When Mg3Ni3Al2 in R-3m is calculated with r2SCAN meta-GGA, the V/N is 14.6 Å³ per atom.
We ran RPBE on the (001) surface of Pt2Ge in I4/mmm (remark: on (001), next to Ge and Pt) and found that its dissociative adsorption barrier of gas-phase O₂ (RPBE) is 0.81 eV, its O₂ dissociation TS energy (RPBE) is 0.81 eV and its DFT-RPBE energy of side-by-side O₂ dissociation products is -0.40 eV.